Simulation summary

When the (110) surface of Ti2Ru3Ni2Al3 intermetallic (space group P4mm) (8.5 Å thick film) is calculated with r2SCAN+rVV10, the density of states within about 0.2 eV of the Fermi level is 0.511 states/eV per atom.
We ran SOGGA on the (110) surface of VCrFe2 (space group F-43m) (4.0 Å film) and found that its density of states within about 0.2 eV of the Fermi level is 1.244 states/eV per atom, its spin polarisation near the Fermi level is 1.19 % and its largest spin moment on one atom is 1.724 μB.
When the (110) surface of TiFeCoGa (space group F-43m) (8.1 Å film) is calculated with PBEsol, the density of states within about 0.2 eV of the Fermi level is 0.800 states/eV per atom, the spin polarisation near the Fermi level is -39.48 % and the largest spin moment on one atom is 1.426 μB.
We ran MS-PBEl on the (110) surface of MgWRh2 intermetallic (space group P4/mmm) (6.1 Å thick film) and found that its density of states within about 0.2 eV of the Fermi level is 0.628 states/eV per atom.
When the (001) surface of CoPdNi intermetallic (space group C2/m) (10.1 Å thick film) is calculated with HSE06, the density of states within about 0.2 eV of the Fermi level is 0.208 states/eV per atom, the spin polarisation near the Fermi level is 6.61 % and the largest spin moment on one atom is 2.281 μB.
We ran PBEsol on PdAu2Al6 intermetallic (space group Immm) and found that its density of states within about 0.2 eV of the Fermi level is 0.322 states/eV per atom.
We ran PBEsol on the (10-10) surface of CaZnSn intermetallic (space group P6_3mc) (4.0 Å thick film) and found that its density of states within about 0.2 eV of the Fermi level is 0.441 states/eV per atom.
When the (110) surface of NbNiSn (space group F-43m) (8.4 Å film) is calculated with mBEEF (remark: doubtful), the density of states within about 0.2 eV of the Fermi level is 0.486 states/eV per atom.
We ran r2SCAN-L on CaPd2SiP (space group I4mm) and found that its density of states within about 0.2 eV of the Fermi level is 0.433 states/eV per atom.
We ran r2SCAN on the (110) surface of WCu4Al3 (space group P4/mmm) (7.8 Å film) and found that its density of states within about 0.2 eV of the Fermi level is 0.257 states/eV per atom.
When the (010) surface of AgAuS2 (silver gold sulfide) (space group C2/m) (5.4 Å thick film) is calculated with LDA, the density of states within about 0.2 eV of the Fermi level is 0.800 states/eV per atom.
When MoFe4 (space group I4/m) is calculated with MS-B86bl (remark: doubtful), the density of states within about 0.2 eV of the Fermi level is 0.622 states/eV per atom, the spin polarisation near the Fermi level is 11.53 % and the largest spin moment on one atom is 2.258 μB.
When the (110) surface of MgTi2Nb intermetallic (space group P4/mmm) (4.7 Å thick film) is calculated with r2SCAN+SOC, the density of states within about 0.2 eV of the Fermi level is 1.370 states/eV per atom.
We ran HSE06 on the (110) surface of V5Cr4 (space group I4/mmm) (18.4 Å film) and found that its density of states within about 0.2 eV of the Fermi level is 0.682 states/eV per atom.
When ordered Ta0.5Nb1.5C(100) surface (space group Pmn2_1) (7.7 Å thick film) is calculated with r2SCAN+rVV10, the density of states within about 0.2 eV of the Fermi level is 0.613 states/eV per atom.
We ran HSEsol on the (001) surface of SrMgGe3 (space group Cmcm) (6.1 Å film) (remark: doubtful) and found that its density of states within about 0.2 eV of the Fermi level is 0.289 states/eV per atom.
We ran optPBE-vdW on the (101) surface of Ba3Cu2O6 (space group I4/mmm) (11.5 Å film) and found that its density of states within about 0.2 eV of the Fermi level is 0.752 states/eV per atom.
When the (100) surface of TlFeSe2 (thallium iron selenide) (space group C2/m) (10.3 Å thick film) is calculated with PBEsol (remark: not the ground state; doubtful), the density of states within about 0.2 eV of the Fermi level is 0.693 states/eV per atom.
We ran PBEsol on a (001) film of Ta3Mo4 (about 11 Å thick ({100} on the underlying cubic axes)) and found that its density of states within about 0.2 eV of the Fermi level is 1.561 states/eV per atom.
We ran PBEsol on Sr2AgZn intermetallic (space group Amm2) and found that its density of states within about 0.2 eV of the Fermi level is 0.642 states/eV per atom, its mean Fermi velocity is 4.309 10⁵ m/s, its shear modulus (Hill average) is 13.33 GPa, its Young's modulus (Hill average) is 34.71 GPa, its Poisson's ratio (Hill average) is 0.302 and its longitudinal speed of sound in a polycrystal is 3.137 km/s.
We ran r2SCAN+rVV10+SOC on the (10-10) surface of YAuSi (yttrium gold silicide) (space group P-62m) (18.0 Å thick film) and found that its density of states within about 0.2 eV of the Fermi level is 0.247 states/eV per atom.
We ran HSE06 on the (100) surface of Zr2PdAl2 intermetallic (space group P4/mbm) (9.7 Å thick film) and found that its density of states within about 0.2 eV of the Fermi level is 0.345 states/eV per atom.
When a (101)-oriented slab of Ag6Al intermetallic (approx. thickness: 9 Å, orientation: {771} (parent cubic basis), substitution: Au for outermost Ag) is calculated with PBEsol (remark: doubtful), the density of states within about 0.2 eV of the Fermi level is 0.310 states/eV per atom.
When a (110)-oriented slab of Zr5In3 intermetallic (~8 Å slab cut parallel to the {101} planes of the tetragonal parent structure) is calculated with r2SCAN, the density of states within about 0.2 eV of the Fermi level is 1.155 states/eV per atom.
When the (010) surface of Y3Si (space group Pnma) (13.6 Å film) is calculated with r2SCAN+SOC, the density of states within about 0.2 eV of the Fermi level is 1.078 states/eV per atom.
When the (010) surface of Mg5Rh6Si (magnesium rhodium silicide) (space group Cmmm) (6.4 Å thick film) is calculated with r2SCAN (remark: doubtful), the density of states within about 0.2 eV of the Fermi level is 0.665 states/eV per atom.
When PdAu3In3Sn3 (space group P3m1) is calculated with HSE06, the density of states within about 0.2 eV of the Fermi level is 0.299 states/eV per atom.
We ran WC on the (110) surface of BaY4In5 intermetallic (space group P4/mmm) (8.0 Å thick film) and found that its density of states within about 0.2 eV of the Fermi level is 0.976 states/eV per atom.
We ran LDA (VWN) on YScPd intermetallic (space group P-62m) and found that its density of states within about 0.2 eV of the Fermi level is 1.216 states/eV per atom.
We ran vdW-DF-cx on Mg2AuAg intermetallic (space group Fm-3m) and found that its density of states within about 0.2 eV of the Fermi level is 0.273 states/eV per atom and its mean Fermi velocity is 12.67 10⁵ m/s.
When the (11-20) surface of La3BiS2 (lanthanum bismuth sulfide) (space group P-3m1) (4.3 Å thick film) is calculated with HSE06 (remark: doubtful), the density of states within about 0.2 eV of the Fermi level is 0.487 states/eV per atom.
When the (101) surface of Ta4RhCo intermetallic (space group P4/mcc) (7.8 Å thick film) is calculated with HSE06, the density of states within about 0.2 eV of the Fermi level is 0.674 states/eV per atom.